Calculated properties

Compound & Space group & System & Method & Remark & Result \\
\hline
Rh(acac)(CO)$_2$_ad → Rh(acac)(CO)_ad + CO_ad on rhodium (100) & - & acac: acetylacetonate & rev-vdW-DF2 & this method missed its lab check & intrinsic activation energy of the surface step, from the adsorbed reactant 0.23 eV; transition-state energy referenced to the vapor-phase reactant -3.86 eV \\
bixbyite In$_2$O$_3$ & Ia-3, cubic & carbon incorporated on the oxygen sublattice adjacent to titanium incorporated on the indium sublattice, lowest-energy configuration for each charge state & HSE06 & not checked against measurements & relaxation volume for q = +1, E$_F$ at the VBM -2.8 Å3; Ω$_{rel}$ for q = +1 with E$_F$ at the conduction-band minimum 3.1 Å3; (dE_f/dε_∥)_min over orientations, (001) biaxial strain, tension positive, q = +1, E$_F$ = E$_{VBM}$ -21 meV/%; upper bound over defect orientations of the formation energy change per unit tensile biaxial strain in the (001) plane, charge +1, Fermi level at VBM 95 meV/%; strain derivative of the defect formation energy for uniaxial stress along [110] (tensile strain positive), charge state +1, E$_F$ at the VBM, minimum over defect orientations -26 meV/%; formation energy change per unit tensile strain under [110] uniaxial stress, highest value over orientations, q = +1, E$_F$ at the valence band maximum 59 meV/% \\
SiH2(NHtBu)2 adsorbed on bare rutile TiO2(110) & - & molecular adsorbate, areal density 0.65 nm⁻² & r²SCAN+rVV10 & not checked against measurements; depends on the slab's thickness; at best metastable, as a reacted form is lower in r2SCAN+rVV10 & adsorbate binding energy E$_b$ (more negative = stronger binding) -2.03 eV \\
amorphous ternary oxide containing gallium and zinc in a mole ratio of 1 to 2 & - & O atom (neighbours Zn at 1.93 Å (which has 4 O), Zn at 1.97 Å (4 O), Zn at 2.02 Å (4 O), Ga at 2.07 Å (5 O)), no defects, quench #7, broadening = 1 eV, energy calibrated to expt. ZnO peak & r²SCAN with a full core hole & such values missed their lab check; a learned potential made the glass & onset energy of the oxygen K-edge NEXAFS spectrum at the 0.25 Mb level 532.26 eV; centre of gravity of the oxygen K-edge X-ray absorption spectrum over 528–548 eV 538.69 eV; O K-edge XANES peak energy (peak 1 of 2) 534.3 eV; energy of the 2nd of 2 maxima in the oxygen K-edge X-ray absorption spectrum 539.1 eV \\
defective α-AlF$_3$(01-12) surface with one AlF$_3$ added as an ad-unit & - & ligand transfer F* + SnCl4 → Cl* + SnFCl3, which hands Cl to the added Al atom (originally bonded to 5 F), 1.92 nm² surface cell & r²SCAN+rVV10 & this method missed its lab check on barriers; a lower path may exist & activation energy from the adsorbed state 1.97 eV; transition-state energy relative to the separated reactants 0.44 eV; reverse reaction barrier with the products still adsorbed 1.85 eV; overall barrier including desorption (largest rise from any state to a later one) 2.16 eV \\
O_i in the interface region of Al$_2$O$_3$ on Ga-terminated GaAs(001) & - & 0.5 Å into the GaAs from interface 2, the lower cation-terminated (001) face of GaAs against Al2O3, bonded to 1 As + 1 Ga at charge 0, bonded to 1 Al + 2 Ga at charge -2, Fermi level at the VBM of GaAs, against O2 molecules & HISS & one site in one model; its depth differs with its charge; not checked against measurements & defect formation energy E$_f$ for q = -1 0.58 eV; defect formation energy E$_f$ for q = -2 1.20 eV \\
gas-phase oxidative addition WCp2 + HBr → WHCp2Br & - & - & PBE0-D3(BJ)//ωB97X-D3(BJ) & the same calculation in ωB97M-V missed its lab check on transition metals' reaction enthalpies; strong spin-orbit coupling is left out & enthalpy of reaction at 298 K -236.0 kJ/mol \\
amorphous ternary oxide containing indium and zinc in a mole ratio of 5 to 1 & - & In atom (bonded to 6 O at 2.11 to 2.45 Å), defect-free, melt-quenched sample 4 & r²SCAN with semicore states & such values missed their lab check, which had only other elements; a learned potential made the glass & ¹¹⁵In nuclear quadrupole coupling constant (C_Q) -166 MHz \\
4H-SiC & - & magnesium incorporated on the silicon sublattice adjacent to the carbon vacancy, 4H polytype, charge -2, Cs symmetry, local vibrational mode: the 2nd highest of 3, mostly of atoms other than the defect's Mg, in a phonon gap & r2SCAN & - & kinetic energy fraction of the mode localized on the larger contributor of the 2 C neighbors at 2.10 Å from the defect Mg 0.31; fraction of the mode's kinetic energy on a C atom 2.10 Å from the defect's Mg atom (smaller fraction of 2 such atoms) 0.23; KE(defect Mg)/KE(mode) 0.05 \\
RuAl(110)/Pca2_1-Hf$_{0.5}$Zr$_{0.5}$O$_2$(001)/RuAl(110) heterostructure under short-circuit boundary conditions & - & 8 cation planes thick, ordered alloy, CsCl-type RuAl strained to fit the film, abrupt single-domain model, polarization counted from cubic fluorite, with 1 O added for each outermost cation at its top interface, polarized toward the top interface & r²SCAN+rVV10 & not checked against measurements & out-of-plane electric field E$_{film}$ (negative if opposed to the polarization P) -0.5 MV/cm \\
CrF$_3$(01-12) (5-fold-coordinated site) & - & reaction Cr(acac)3* → Cr vacancy + Cr(acac)3(g) at a top Cr atom (originally bonded to 5 F), 1.27 nm² surface cell & r²SCAN+rVV10 & not checked against measurements; a state may be metastable; crowded by its periodic images; includes a rearrangement of the surface & E$_{des}$ of the etch product 3.75 eV \\
bare Al(111) & - & ordered monolayer of the carboxylic acid C7H6O2 (R-COOH → RCOO* + ½ H2, R = phenyl), 4.15 molecules per nm², 2 per cell & BEEF-vdW on rev-vdW-DF2 geometries & not checked against measurements; a thicker slab binds a little more weakly & per-molecule reaction energy ΔE$_r$ (from the uncoated surface and gaseous reactant, ΔE$_r$ < 0 favorable) -1.96 eV \\
stibnite Sb$_2$S$_3$ & - & molybdenum at an interstitial site & HSE06 & a lower state may be missing; less sure for a partly filled d or f shell; a charge may not be stable; an unsure finite-size correction; this method missed its lab check & E(6+/5+) - E$_{VBM}$ 0.24 eV; E$_{CBM}$ - E(6+/5+) 1.60 eV \\
cubic BN (F-43m) with Mg at 3.12% of the B positions and a dopant density of 2.7 × 10²¹ /cm³ & - & periodic charge-neutral doping, pristine r2SCAN lattice constants, SOC not included & r2SCAN & not checked against measurements; its carriers are neither clearly free nor bound & doping-induced conduction band edge shift (aligned at the host cores) 0.027 eV; Bloch character retained by the conduction band edge 97 %; CBM weight on Mg 2.1 %; exchange splitting of the conduction band minimum (minority minus majority spin) 0.010 eV \\
rutile SnO2 & P42/mnm & Mo on Sn's site, charge 0, spin 1, about C2h symmetry, nucleus: Sn with 6 O at 2.06 to 2.09 Å, 3.72 Å from the atom with the most spin, mean of 4 alike & PBEsol on HSE06 geometries & not a gapped ground state in this method; the isotropic part lacks core polarization & isotropic ¹¹⁹Sn hyperfine coupling constant A$_{iso}$ -241 MHz; anisotropic ¹¹⁹Sn hyperfine coupling constant b (A∥ = a + 2b) -2.55 MHz \\
diamond-cubic Ge & Fd-3m & In on Ge's site next to In on Ge's site, net spin 0 μB at charge 0 and 1 μB at charge -1 & DD-r²SCAN + one-dimensional multiphonon theory with HSE06 coupling & the pair isn't bound at some charges; from an extrapolated curve; other routes probably dominate; such values missed their lab check badly, and real capture can be far faster & σ$_n$(T = 300 K) for direct multiphonon capture of an electron at a defect of charge 0 5.6e-18 cm² \\
m-ZrO$_2$ & - & indium incorporated on the zirconium sublattice & HSE06 & a further charge may be stable; not checked against measurements & most positive thermodynamically stable charge state 1 e; lowest value of q among the stable charge states -1 e \\
O loss from WOF$_4$* to give WF$_4$* and O* on the Si-terminated (112) facet of tetragonal-phase WSi$_2$ already carrying 7.2 H adatoms per nm² & - & surface cell area 1.24 nm² & rev-vdW-DF2 & this method missed its lab check on clean surfaces' barriers; DFT didn't follow the whole path; it binds differently on the clean surface; the clean surface's value is doubtful & change in apparent activation energy relative to the clean surface, both measured from the gas phase -0.13 eV \\
Ge+Ce co-substituted ZrO$_2$ with the tetragonal P42/nmc structure (cation-site fractions: 3.12% Ge, 3.12% Ce) & - & fully relaxed Zr$_{30}$GeCeO$_{64}$ supercell, one special quasi-random structure & HSE06 on r²SCAN+rVV10 geometries & not checked against measurements & calculated band gap E$_g$ (counting any defect levels) 4.22 eV \\
cyclo[CH$_2$CH$_2$CHCHCHCHCHCH] adsorbed on Al/Cu-terminated η2-CuAl(001) (axes b < c < a) & - & - & detailed balance with unit sticking on rev-vdW-DF2 & this method missed its lab check on binding energies & base-10 logarithm of the desorption rate constant in s⁻¹ at 200 °C -9.5; base-10 logarithm of the desorption rate constant in s⁻¹ at 300 °C -4.6; base-10 logarithm of the desorption rate constant in s⁻¹ at 400 °C -1.3 \\
unsupported (001) nanosheet comprising 6 cationic layers of m-Hf$_{0.5}$Zr$_{0.5}$O$_2$ (P21/c) & - & 2×1 cell with Hf and Zr in alternating planes, unpassivated surfaces, 2 In replacing Hf and 1 O vacancy per 53-Å² cell, dopants centrally placed & one-shot HSE06 on r²SCAN+rVV10 orbitals and geometries & not checked against measurements & In solution energy with bixbyite In$_2$O$_3$ as the In source and monoclinic HfO$_2$ as the sink 0.899 eV per In \\
beta-Si$_3$N$_4$ & P6$_3$/m, hexagonal & boron incorporated on the silicon sublattice adjacent to germanium incorporated on the silicon sublattice, charge 0, spin 1/2, about Cs symmetry, nucleus: Si with 4 N at 1.73 to 1.76 Å, 3.22 Å from the atom with the most spin, mean of 2 alike & DD-PBE0 on HSE06 geometries & - & N↑ − N↓ in the atom's Voronoi cell 0.000 electrons \\
GaMe3 adsorbed on bare diamond(100), with symmetric dimers (2×1) & - & molecular adsorbate, areal density 0.99 nm⁻² & ωB97M-V//r²SCAN+rVV10 & the same calculation in r2SCAN+rVV10 missed its lab check; partly dissociated, with a bond stretched by over 18%; at best metastable, as a reacted form is lower in r2SCAN+rVV10 & adsorbate binding energy E$_b$ (more negative = stronger binding) -3.28 eV \\
orthorhombic Hf$_{0.5}$Zr$_{0.5}$O$_2$ slab between the (111) surfaces of two TiN electrodes, with a further 5.6 O atoms per square nanometre & - & Hf atom (bonded to 6 O at 1.91 to 2.25 Å and 1 Cl at 2.42 Å; bonded to the added Cl; 3.0 Å into the orthorhombic Hf0.5Zr0.5O2 from the electrode's outer plane that the polarization points towards) at Cl on O's site (1.5 Å into the orthorhombic Hf0.5Zr0.5O2 from the electrode's outer plane that the polarization points towards) in a stack & r²SCAN ΔSCF & atoms' shifts narrowly missed their lab check; one small model of the interface; the oxide has a head-to-head domain wall; without the defect, a final state screened by an electron from the metal, up to 1 eV under the poorly screened one; a final state screened by an electron from the metal, up to 1 eV under the poorly screened one; the frozen core made Hf's shifts 21% too large in test molecules & change in the same atom's Hf 4f binding energy on introducing the defect -0.14 eV \\
GaAs(110) (clean surface) & - & surface As atom (bonded to 2 Ga and As; 1.0 Å above the adsorbate-free surface's top heavy atom) beside reacted N2O (split into N2 (with no bond to the surface) and O (on Ga)), at a coverage of 0.74/nm² & r²SCAN on r²SCAN+rVV10 geometries & other products may be lower & Bader effective charge of arsenic in the ground state -0.30 e; Bader charge on As in the core-hole state, including the charge of the hole -0.43 e \\
amorphous phase of In-Ga-Zn-O with 5:1:6 cation stoichiometry & - & Zn atom (bonded to 4 O; 3.02 Å from the defect) at an O vacancy holding one H (charge -1; as H on metal; the missing O was bonded to 4 In; nearest metals In at 1.5 Å, In at 2.1 Å, In at 2.2 Å, In at 2.5 Å and Zn at 3.7 Å) & r2SCAN & not checked against measurements; a learned potential made the glass; it may ionize in a larger cell; metals trap two of the electrons, and in HSE06 such forms are almost never as stable as charge +1; without the cell's charged background, about 0.2 eV higher per unit of positive charge; with the core hole its sign may differ & Zn 1s XPS binding energy shift (initial-state approximation) referenced to the mean of all Zn sites in the defect-free film -0.03 eV; initial-state chemical shift of the Zn 1s XPS binding energy from the same atom's defect-free value -0.17 eV \\
CH3OH adsorbed on Mo(321) precovered with 6.3 Br per nm² & - & 1.11 nm² cell & rev-vdW-DF2 & - & smallest bond length between O of the adsorbate and Mo of the surface 2.31 Å; longest C-H bond length in the adsorbate 1.10 Å; C-O bond length of the adsorbed species 1.46 Å; O-H bond length of the adsorbed species 1.00 Å \\
OH-terminated Si(111) (one OH per top Si) with 0.9 OH per nm² replaced by Cl & - & removal of one surface atom as SiCl(g), 1.15 nm² surface cell & r²SCAN+rVV10 & not checked against measurements; an upper bound & removal energy at the easiest site found, with any ligands taken from the surface 6.31 eV \\
amorphous phase of In-Ga-Zn-O with 2:1:2 cation stoichiometry & - & metal atom (of those within 4 Å) whose 1s level changes most at an O vacancy (charge +2) & r2SCAN & such values missed their lab check, which had only other elements; a learned potential made the glass; some sites include a lasting rearrangement of the glass & ¹¹⁵In C_Q magnitude (mean of the 3 sites with 6 O neighbors) 229 MHz \\
vapor-phase conversion of GaF$_3$ to Ga(CH$_3$CH(CH$_3$)O)F$_2$ by protonolysis with CH$_3$CH(CH$_3$)OH (byproduct HF) & - & - & collision-limit rate theory on ωB97M-V//ωB97X-D3(BJ) & this method missed its lab check on rates; no saddle was found, and the real rate may be far lower; the pair may be trapped as a complex & log10 of an upper limit on the reaction probability per collision at 100 °C in the high-pressure limit -2.9; log10 of an upper limit on the reaction probability per collision at 200 °C in the high-pressure limit -2.6; log10 of an upper limit on the reaction probability per collision at 300 °C in the high-pressure limit -2.4; log10 of an upper limit on the reaction probability per collision at 400 °C in the high-pressure limit -2.3 \\
the aqueous cleavage of the Si-Si bond of Si(SiH3)2F-SiH3 (a cluster model of silicon) by water (helped by H3PO4) & - & 3 further explicit waters, etchant at 1 mol/L, associative path & ωB97M-V/C-PCM//B3LYP-D4 & this method missed its lab check & effective activation Gibbs energy at 25 °C (maximum rise above the lowest preceding minimum, reactants included) 117.0 kJ/mol; decadic logarithm of the Eyring–Polanyi rate per bond in s⁻¹ at 25 °C with etchant at 1 mol dm⁻³ -7.7 \\
a free-standing (101) film of 8 cation layers cut from monoclinic (P21/c) Hf0.5Zr0.5O2 & - & Hf and Zr in alternate planes, with 2 H2O taken up on each face per 41 Å² cell & r²SCAN+rVV10 & the same calculation in HSE06 missed its lab check; sensitive to the arrangement of H; the k-mesh can miss a band edge & bulk-referenced ionization potential (average of the two surfaces) 7.11 eV \\